{"formula": "MoNi5", "sg": "P-62m", "xc": "PBEsol", "density of states within about 0.4 eV of the Fermi energy [states/eV per atom]": 1.137}
{"formula": "Li2UMo2O10", "sg": "P-1", "case": "F substituting for O (site 4 of 5), 5% F", "xc": "PBEsol", "net magnetic moment of the simulation cell (spin only) [μB]": 1, "largest atomic spin magnetic moment [μB]": 0.213}